| Formula | Case | Theory | Shortest nonbonded distance from adsorbate C to surface Ru [Å] | Largest change in C-H bond length on adsorption [Å] |
|---|---|---|---|---|
| BMe3 adsorbed on Ru(0001), with a full layer of H in fcc hollows | molecularly adsorbed at 0.99 per nm² | r²SCAN+rVV10 | 3.85 | 0.010 |